Simulation summary

Ca2AuSb (space group P4/mmm) | HISS+SOC | calculated bandgap: 0.00 eV
RhIn6 (space group P4/mmm, no. 123) | BEEF-vdW | volume per atom: 25.8 A^3/atom
SnGeO4 (space group Cmmm) | PBEsol on HSE06 bands + spin-orbit coupling | electron mobility averaged over all directions at 300 K: 409.3 cm²/(V s) | μ_n (∥ strain plane, avg., 300 K): 362.1 cm²/(V s) | out-of-plane component of the electron mobility μ_n under in-plane strain (300 K): 503.7 cm²/(V s)
Sr2Au3Ge (space group R-3m, no. 166), (0001) plane strained biaxially by -0.75% | r2SCAN | N(E) within ~0.2 eV of E_F: 0.395 states/eV per atom | E_strain: 0.974 meV/atom | mean biaxial stress (tension positive): -0.988 GPa